Compound  Space group  Method  Specific surface energy of the easiest face in its most favourable termination [J m-2]  Work function of the most stable termination of the lowest-energy surface [eV]
Cu₆Zn₃Al  P2₁/m  r²SCAN  1.31  4.45
TaFe₃Ni₁₂  P4/mmm  r²SCAN  2.51  4.46
Sc₄SnO  C2/c  r²SCAN  1.15  3.81
Fe₄CoAlB₂  I4/mcm  r²SCAN  2.01  3.99